Computed values

| Formula | System | Method | Remark | Energy of the +2/+1 transition level relative to the valence-band edge of InP [eV] |
|---|---|---|---|---|
| indium dangling bond with two P neighbours and one O neighbour plus an added F atom, near a HfO₂/InP(001) (In-terminated) interface | 1.0 Å into the InP from interface 2, the lower cation-terminated (001) face of InP against HfO2 | TASK | one site in one model; one charge is only metastable; a lower structure may be missing; the passivant also bonds to other atoms; the passivant doesn't stay bonded at the defect; the defect moves or rebonds away from this site; its depth differs with its charge; the same calculation in HSE06 missed its lab check | 2.05 |